First-principles data

monoclinic Ge2SbSe3 (P2_1/m)
functional: TM
density of states within about 0.4 eV of the Fermi level: 0.217 states/eV per atom

triclinic intermetallic Ti4Mo (P-1), neutral antisite Ti on the Mo sublattice (TiMo), Ti-rich environment, 30 atoms per supercell
functional: PET-MAD-S 1.6 (machine-learned potential)
remark: doubtful: it relaxed to a cell whose proportions differ from the given one's by over 8%
formation energy: 0.21 eV

tetragonal intermetallic TiMoGa (I4mm)
functional: r²SCAN
lattice constant a: 3.298 Å
lattice constant c: 8.545 Å

orthorhombic Al2O5Si (Cmcm)
functional: r2SCAN+D4
electron effective mass: 0.41 m_e

trigonal intermetallic YPd2ZnGa2 (P-3m1)
functional: PET-OMat-S (machine-learned potential)
shear modulus (Hill average): 28.29 GPa
Young's modulus (Hill average): 77.24 GPa
elastic constant C11: 169.0 GPa
elastic constant C12: 84.93 GPa
elastic constant C13: 65.62 GPa
elastic constant C33: 114.2 GPa

trigonal Ba2HN (P-3m1)
functional: r²SCAN
lattice constant a: 3.913 Å
lattice constant c: 6.935 Å

monoclinic AgFeO8S2 (C2/m), Mn substituting for Fe (MnFe), 1 in every 4 substituted
functional: r²SCAN
remark: not the ground state
net spin moment of the cell: 19 μB
largest spin moment on one atom: 4.076 μB

IrPt7 (Fm-3m), neutral Ir-on-Pt antisite (next to 2 Ir and 10 Pt), 32-atom cell, Pt-rich
functional: PET-OMAD-S (machine-learned potential)
formation energy: -0.13 eV

(11-20)-oriented trigonal AlGeP surface (P3m1), 7.8 Å thick film
functional: GGA-PBEsol
ionization potential: 5.15 eV

orthorhombic magnesium lead sulfide (MgPb4S5) (Immm), neutral Pb vacancy (VPb) (site 2 of 2), simulation box of 30 atoms
functional: r²SCAN
computed widest gap near the Fermi level: 1.076 eV
computed gap between filled and empty levels: 0.000 eV

tetragonal ytterbium rhodium silicide (YbRh2Si2) (I4/mmm), neutral Si vacancy (VSi), simulation box of 25 atoms
functional: HSE06
remark: doubtful
density of states within about 0.4 eV of the Fermi level: 0.372 states/eV per atom

SrMg2Ti2O7 (Imm2)
functional: GGA-PBEsol
computed widest gap near the Fermi level: 2.211 eV
computed gap between filled and empty levels: 2.211 eV